DFT results

PBE0-D3(BJ) predicts that the gas-phase reaction GaMe(OMe)2 → Ga(OMe)2 + Me has a length of the Ga-C bond to the dissociating ligand before dissociation of 1.933 Å, a total Mayer-Wiberg bond order to the leaving ligand of 0.90, a relaxed force constant of the bond that breaks of 251 N/m, a Bader fragment charge of the leaving ligand before dissociation of -0.34 e and an electronic dissociation energy with fragments kept at their geometries in the reactant of 361 kJ mol⁻¹.
PBE0-D3(BJ) gives the gas-phase reaction GaCpMe2 → GaCpMe + Me a length of the Ga-C bond to the dissociating ligand before dissociation of 1.963 Å, a total Mayer-Wiberg bond order to the leaving ligand of 0.87, a relaxed force constant of the bond that breaks of 227 N/m, a Bader fragment charge of the leaving ligand before dissociation of -0.42 e and an electronic dissociation energy with fragments kept at their geometries in the reactant of 351 kJ mol⁻¹.
PBE0-D3(BJ) predicts that the gas-phase reaction GaMe2Br → GaMeBr + Me has a length of the Ga-C bond to the dissociating ligand before dissociation of 1.944 Å, a total Mayer-Wiberg bond order to the leaving ligand of 0.89, a relaxed force constant of the bond that breaks of 242 N/m, a Bader fragment charge of the leaving ligand before dissociation of -0.37 e and an electronic dissociation energy with fragments kept at their geometries in the reactant of 349 kJ mol⁻¹.
PBE0-D3(BJ) predicts that the gas-phase reaction GaMe(NH2)2 → Ga(NH2)2 + Me (remark: a structure keeps a stray imaginary mode) has a length of the Ga-C bond to the dissociating ligand before dissociation of 1.943 Å, a total Mayer-Wiberg bond order to the leaving ligand of 0.89, a relaxed force constant of the bond that breaks of 247 N/m, a Bader fragment charge of the leaving ligand before dissociation of -0.40 e and an electronic dissociation energy with fragments kept at their geometries in the reactant of 372 kJ mol⁻¹.
PBE0-D3(BJ) predicts that the gas-phase reaction GaMe2(NEtMe) → GaMe(NEtMe) + Me has a length of the Ga-C bond to the dissociating ligand before dissociation of 1.957 Å, a total Mayer-Wiberg bond order to the leaving ligand of 0.89, a relaxed force constant of the bond that breaks of 234 N/m, a Bader fragment charge of the leaving ligand before dissociation of -0.42 e and an electronic dissociation energy with fragments kept at their geometries in the reactant of 363 kJ mol⁻¹.